Compound & Space group & System & Functional & Calculated min. direct gap [eV] \\
\hline
ScZnAlO4 & R3m & +1.5% biaxial (0001) strain at constant perpendicular cell length & PBE & 3.462 \\
cubic perovskite cesium lead bromide & - & - & GW (G0W0 from PBEsol) & 2.599 \\
VReS4 & - & two-dimensional (2D) nanosheet & WC & 1.318 \\
Mg2ZnO3 & P-6m2 & +1% equibiaxial strain in (0001) & PBE & 2.328 \\
ordered Sn0.125Si0.375Ge0.5 & P-43m & +2% biaxial (001) strain at constant perpendicular cell length & HSE06@PBE & 0.594 \\
HfS2 & - & sheet, +3% uniaxial strain in its plane, at right angles to a shortest lattice vector, other dimensions held & HSE06 & 2.789 \\
ScGe2TaO6 & Fm-3m & at 3 GPa & r2SCAN & 2.014 \\
MgZnGe2O6 & R3 & +3% equibiaxial strain in (0001) & PBEsol & 2.591 \\